Simulation summary

Compound, Space group, Case, Method, Remark, Result
TiZrHf4N6, #2, "C at the N position (C_N) (next to 6 Hf), 1 in 12", HSE, -, electronic density of states near the Fermi level (within about 0.4 eV) 0.280 states/eV per atom
Cr2WMo3Nb2N4, #107, -, SCAN+rVV10, doubtful, electronic density of states near the Fermi level (within about 0.4 eV) 0.336 states/eV per atom; spin polarisation near the Fermi level 5.39 %; maximum site-projected spin moment 2.167 Bohr magnetons
Mo3Se3I, #148, "neutral Mo monovacancy (V_Mo), 28-atom cell", r2SCAN+SOC, "doubtful: the average over energy may be far from the value at the Fermi level itself, and can even change the other way", electronic density of states near the Fermi level (within about 0.4 eV) 0.407 states/eV per atom
Zr5GeSb3, #193, "Al at the Ge position (Al_Ge), 1 in 4", HSE, -, electronic density of states near the Fermi level (within about 0.4 eV) 0.363 states/eV per atom
CeCd3, I4/mmm, -, SCAN+rVV10, -, electronic density of states near the Fermi level (within about 0.4 eV) 0.730 states/eV per atom; spin polarisation near the Fermi level 52.71 %; maximum site-projected spin moment 0.984 Bohr magnetons
Al4CuAg3La2, #115, "neutral Cu-on-Ag antisite (Cu_Ag) (4-fold site), 40-atom cell", vdW-DF, -, electronic density of states near the Fermi level (within about 0.4 eV) 0.661 states/eV per atom
IrAl3, P63/mmc, "Pt substituting for Ir, 25% Pt", LAK, -, electronic density of states near the Fermi level (within about 0.4 eV) 0.145 states/eV per atom
fluorite-type Al2Pt, -, -, r2SCAN+rVV10, -, electronic density of states near the Fermi level (within about 0.4 eV) 0.375 states/eV per atom